{"compound": "wurtzite GaN co-doped with Zn (12.5% of cation sites) and W (4.17% of cation sites)", "system": "cell and ions relaxed to zero stress, one Ga40Zn6W2N48 SQS cell, single ferroelectric domain", "method": "r2SCAN+rVV10", "remark": "not checked against measurements", "piezoelectric constant e33 [C/m²]": 0.80, "piezoelectric constant e31 [C/m²]": -0.42, "piezoelectric constant e15 [C/m²]": -0.26, "piezoelectric constant e31,f of a clamped film [C/m²]": -0.64}
{"compound": "Ga + OH dissociation channel of the isolated Ga(OH) molecule", "method": "ωB97M-V//ωB97X-D3(BJ)", "remark": "not checked against measurements", "bond dissociation energy at 0 K [eV]": 4.65}
{"compound": "low-density a-InGaZnO4 model with ρ = 5.24 g·cm⁻³", "system": "O atom (neighbours Ga at 1.87 Å (which has 4 O), In at 2.03 Å (5 O), In at 2.19 Å (5 O); 2.39 Å from the defect) at an O vacancy (charge +2; the missing O was bonded to 1 In and 2 Zn; nearest metals Zn at 2.2 Å, In at 2.4 Å, Zn at 3.0 Å, Ga at 3.1 Å and Ga at 3.2 Å)", "method": "HSE06 on r2SCAN geometries", "remark": "such values missed their lab check; a learned potential made the glass; the sign means little, as η is near 1", "quadrupole coupling C_Q of ¹⁷O [MHz]": -4.52, "field-gradient asymmetry η": 0.97}
{"compound": "gas-phase dissociative electron attachment e⁻ + SiMe2F → SiMe2⁻ + F", "method": "PBE0-D3(BJ)//ωB97X-D3(BJ)", "remark": "not checked against measurements", "thermochemical threshold energy at 0 K [eV]": 4.99}
{"compound": "Si-site vacancy near SiO2 on Si(001), model #3", "system": "8.8 Å into the Si from interface 2, at a site bonded to 4 Si", "method": "HISS", "remark": "one site in one model; one charge is only metastable; a nearby site is lower; a lower state of another sort isn't counted; the defect moves or rebonds away from this site; the carrier is trapped on other atoms nearby; the same calculation in HSE06 missed its lab check", "transition level above valence band of Si (-1/-2) [eV]": 1.45}
{"compound": "loss of one H atom from adsorbed Si2H6 to the Mo(110) surface, leaving SiH3SiH2* and H*, at an oxygen precoverage of 8.0 atoms per nm²", "system": "A = 1.12 nm²", "method": "r2SCAN+rVV10//rev-vdW-DF2", "remark": "the same calculation in rev-vdW-DF2 missed its lab check on clean surfaces' barriers; the layer rearranges into a higher form than its reference, and a lower one may exist", "energy of the transition state relative to the gas-phase reactant [eV]": -2.64}
{"compound": "amorphous ternary oxide containing indium and zinc in a mole ratio of 1 to 1", "system": "Zn atom (neighbours O at 1.87, 1.96, 2.05 and 2.17 Å; nearest metal Zn at 2.96 Å), no defects, quench #4", "method": "LAK ΔSCF on r2SCAN geometries", "remark": "not checked against measurements; a learned potential made the glass", "core-level Zn 2p binding-energy shift (relative to its element's mean in the defect-free film) [eV]": -0.14}
{"compound": "the aqueous conversion of [Fe(NH2OH)(H2O)5]²⁺ (octahedral, quintet, ligand bound by 1 O on N, protonated at amine N) to [Fe(NH2OH)(H2O)5]²⁺ (octahedral, quintet, ligand bound by 1 O on NH, protonated at coordinated O on N)", "system": "ligand, in any protonation state: hydroxylamine", "method": "ωB97M-V/SMD//B3LYP-D4 with no outer waters", "remark": "not checked against measurements", "standard Gibbs energy change at 25 °C [kJ/mol]": 18.8}
{"compound": "Zr adatom on L12 Zr3Al(100) (Al/Zr-terminated)", "system": "surface reconstructed within the as-cleaved cell, lowest-energy structure found", "method": "r2SCAN + transition-state theory with r2SCAN vibrations", "remark": "this method missed its lab check on pure metals' adatoms; its lowest form is Zr on Al's site plus Al adatom; may include the magnetism of the slab's underside; uses lower magnetic states in which it wasn't relaxed", "log10 of the defect's own diffusion coefficient in cm²/s at 300 °C": -10.6, "log10 of the surface mass-transport diffusivity δD in cm³/s at 100 °C (stoichiometric crystal)": -39.4, "log10 of the surface mass-transport diffusivity δD in cm³/s at 300 °C (stoichiometric crystal)": -28.9, "log10 of the surface mass-transport diffusivity δD in cm³/s at 400 °C (stoichiometric crystal)": -26.0}
{"compound": "elementary step CH3C(CH2)NCCHN* → CH3C(CH)NCCHN* + H* at the Al/Co-terminated (110) surface of CoAl", "method": "rev-vdW-DF2", "C-H distance in the transition state (breaking bond) [Å]": 1.67, "magnitude of the transition state's imaginary frequency (rigid slab) [cm-1]": 698, "net Bader charge on the adsorbate in the transition state [e]": -2.81, "zero-point correction to the forward barrier [eV]": -0.12}
{"compound": "rutile GeO2", "system": "As-vacancy pair (As_Ge–Va_Ge), global-minimum configuration found for each charge state", "method": "r²SCAN", "remark": "not checked against measurements", "lowest principal value of the elastic dipole (positive if it expands the crystal) (charge -3, Fermi level at the valence band top) [eV]": 3.8, "middle principal value of the elastic dipole (positive if it expands the crystal) (charge -3, Fermi level at the valence band top) [eV]": 8.1, "highest principal value of the elastic dipole (positive if it expands the crystal) (charge -3, Fermi level at the valence band top) [eV]": 13.1}
{"compound": "clean (0001) facet of Ru", "system": "reaction Ru(acac)2(CO)2 → C12H13O6Ru* + H* (by C-H scission; Ru(acac)2(CO)2 = bis(acetylacetonato)dicarbonylruthenium), supercell area of 1.57 nm²", "method": "r2SCAN+rVV10", "remark": "not checked against measurements", "reaction energy (from the separated reactants to the adsorbed products, with the surface annealed) [eV]": -4.40}
{"compound": "the gas-phase reaction BH2N(CH3)2 → BH2NCH3 + CH3", "method": "a collision-limit estimate on PBE0-D3(BJ) with Lindemann falloff", "remark": "not checked against measurements", "log10 of an upper bound on the rate constant in s⁻¹ (300 °C, in 100 Pa of N2)": -12.5}
{"compound": "decomposition of surface-bound WO2I2 to surface-bound WOI2 and oxygen adatom on W(110)", "method": "optB88-vdW//rev-vdW-DF2", "remark": "this method puts whole depositions too far uphill", "reaction energy (each species adsorbed separately) [eV]": -0.34}
{"compound": "α-Al2O3", "system": "Si-H pair (Si_Al–H_i), charge 0, C1 symmetry, local vibrational mode: the 3rd highest of 3, a bend or wag of H across its bond to Si", "method": "PBEsol at r2SCAN's lattice", "remark": "the structure may be metastable in r2SCAN", "harmonic wavenumber [cm-1]": 1137}
{"compound": "the aqueous reaction HF + SiH(GeH3)(SiH3)2 → SiF(GeH3)(SiH3)2 + H2", "system": "undissociated molecules at 1 mol/L in pure water, no explicit solvent", "method": "PBE0-D3(BJ)/SMD//B3LYP-D4", "remark": "checked against only a few measurements; the continuum hydrates HF too weakly", "Gibbs energy of reaction at 25 °C [kJ/mol]": -57.5}
{"compound": "gaseous Sc(OMe)3⁺", "system": "doublet, cation of: trimethoxoscandium", "method": "ωB97X-D3(BJ)", "Hirshfeld charge on the Sc atom [e]": 0.96, "least positive Hirshfeld charge on one methoxo ligand [e]": -0.15, "most positive Hirshfeld charge on one methoxo ligand [e]": 0.34, "Hirshfeld spin population on the Sc atom": 0.01, "lowest Hirshfeld spin population on one methoxo ligand": 0.01, "highest Hirshfeld spin population on one methoxo ligand": 0.96}
{"compound": "reaction HMe-amd* → Me-amd* + H* on Si-terminated NiSi2(111)", "system": "HMe-amd: N,N'-dimethylacetamidine, Me-amd: N,N'-dimethylacetamidinate", "method": "RPBE//rev-vdW-DF2", "activation barrier from the adsorbed reactant [eV]": 0.85, "energy of the transition state relative to the gas-phase reactant [eV]": 0.42}
{"compound": "freestanding SnO monolayer with one Sn vacancy", "method": "rev-vdW-DF2", "remark": "such values missed their lab check", "transition level above valence band (+1/0) [eV]": 0.04, "transition level below conduction band (+1/0) [eV]": 3.01, "transition level relative to the vacuum level (+1/0) [eV]": -5.54, "transition level above valence band (0/-1) [eV]": 0.81, "transition level below conduction band (0/-1) [eV]": 2.24, "transition level relative to the vacuum level (0/-1) [eV]": -4.77}
{"compound": "WCl5 adsorbed on Si(100)-(2×1), with one F on each dimer atom", "system": "coverage 0.85 per nm², intact", "method": "HSE06-D3//r2SCAN+rVV10", "remark": "not checked against measurements", "adsorption energy (negative if bound) [eV]": -0.77}
{"compound": "amorphous HfO2 on amorphous SiO2", "system": "Si atom (bonded to 4 O at 1.60 to 1.65 Å; 3.4 Å from the defect's centre; 2.3 Å into the amorphous SiO2 from the interface) at interstitial H (charge +1; 2.1 Å into the amorphous SiO2 from the interface) in a stack", "method": "PBEsol ΔSCF on HSE06 geometries", "remark": "atoms' shifts narrowly missed their lab check; one small model of the interface; the frozen core made Si's shifts 12% too large in test molecules; not converged with the cell's size", "core-level Si 2p binding-energy shift (relative to the mean line inside the amorphous SiO2 without the defect) [eV]": 0.18, "initial-state part of the Si 2p shift (relative to the mean line inside the amorphous SiO2 without the defect) [eV]": 0.41}
{"compound": "decomposition of surface-bound CH3N(C)CH2CN(CH2)CH3 to surface-bound CH3N(C)CH2CN(CH)CH3 and hydrogen adatom on Ni(111)", "method": "rev-vdW-DF2", "C-H distance in the transition state (breaking bond) [Å]": 1.68, "magnitude of the transition state's imaginary frequency (rigid slab) [cm-1]": 818, "net Bader charge on the adsorbate in the transition state [e]": -0.74, "zero-point correction to the forward barrier [eV]": -0.17}
{"compound": "gas-phase dissociative ionization e⁻ + SiH2(nBu) → SiH(nBu) + H⁺ + 2 e⁻", "method": "r2SCAN-D4//ωB97X-D3(BJ)", "remark": "not checked against measurements", "thermochemical threshold energy at 0 K [eV]": 16.63}
{"compound": "BN", "space_group": "F-43m", "system": "interstitial N, charge +1, spin 1, about D2d symmetry, nucleus: B with 4 N at 1.49 to 1.57 Å, 1.49 Å from the atom with the most spin, mean of 4 alike", "method": "HSE06", "quadrupole coupling eQVzz/h of ¹¹B [MHz]": 1.13, "field-gradient asymmetry η": 0.57, "net spin on the atom (in its Voronoi cell) [electrons]": 0.031, "net s spin on the atom (in its PAW sphere) [electrons]": 0.004, "net p spin on the atom (in its PAW sphere) [electrons]": 0.020}